Simulation summary

cubic ZrO2(111) covered by cubic PbTe(111) / r2SCAN+rVV10 / work of separation 0.290 J/m² / minimum atom–atom distance between film and substrate 2.82 Å / potential step due to the interface dipole -0.0466 eV
cubic TaN(100) covered by cubic SrPd2(110) / r2SCAN+rVV10 / work of separation 1.98 J/m² / minimum atom–atom distance between film and substrate 2.19 Å / contact potential difference 0.724 eV
monoclinic TaON(100) contacted by rhombohedral Sb(0001) / r2SCAN+rVV10 with HSE06 band edges (remark: this method failed a lab check: a barrier's change between two metals on one substrate) / barrier height Φ_Bn 0.305 eV / barrier height Φ_Bp 2.77 eV
AgMn gate electrode on amorphous HfO2 / DFT (r2SCAN) (remark: a learned potential made the glass) / work function of the separated electrode 3.99 eV / work per unit area to separate the interface without relaxation 0.584 J/m²
orthorhombic Ba5Sb4(001) covered by tetragonal MoSi2(001) / r2SCAN+rVV10 (remark: this method failed a lab check: work of separation) / work of separation 1.12 J/m²
ZnCdSe (Zn fraction 0.1875)/CdSe interface, (001) orientation, at the in-plane lattice constant of Zn0.125Cd0.875Se / HSE06 with spin–orbit coupling / conduction band discontinuity ΔE_c (positive if higher in the second layer) -0.0814 eV / valence band discontinuity ΔE_v (positive if higher in the first layer) -0.0224 eV / calculated band gap of the first layer 1.48 eV / calculated band gap of the second layer 1.37 eV
bilayer with Ca(OH)2 on top of ZrS2 / r2SCAN+rVV10 / interlayer binding energy 12.4 meV/Å² / d_interlayer 2.26 Å / interface dipole barrier -0.293 eV
hexagonal perovskite Ba5Nb4O15(0001) covered by TiSi2(010) [Fddd] / r2SCAN+rVV10 / minimum atom–atom distance between film and substrate 1.69 Å / potential step due to the interface dipole 2.30 eV